First-principles data

bare wurtzite ZnO(10-10), reaction AlCl3 → AlCl2* + Cl* (dissociative adsorption), 1.34 nm² cell by r²SCAN+rVV10 → Al-O distance at the transition state (a bond that the reaction forms) 1.80 Å, Cl-Zn distance at the transition state (a bond that the reaction forms) 2.24 Å, Al-Cl distance at the transition state (a bond that the reaction breaks) 3.22 Å